Calculated properties

formula  system  functional  remark  share of the named motion in the band [%]
clean (0001) surface of cobalt  band of the skeletal bend at C bonded to two C, Co and N (the 3rd highest in wavenumber of 3 such; one mode per cell) at the reacting site after the step aniline → NHPh* + H* (aniline dissociates at a bond to H), 0.8 nm² surface cell  r²SCAN+rVV10  the product may have lower forms  29